Compound  Space group  System  Method  Remark  Overall reaction energy per atom removed [eV]
fluorinated (110) surface of rutile SnO2 bearing 9.3 F atoms per nm²  -  reaction Sn* + 4 F* + C2H6(g) → Sn vacancy + SnF3(C2H5)(g) + HF(g) at a top Sn atom (originally bonded to 5 O and 1 F), 1.29 nm² slab cell  r²SCAN+rVV10  this method missed its lab check on which materials etch; sensitive to the slab's thickness  6.26
bulk GaF3  R-3c  etch reaction GaF3(s) + 2 HBr(g) → GaFBr2(g) + 2 HF(g)  r²SCAN+rVV10  -  1.84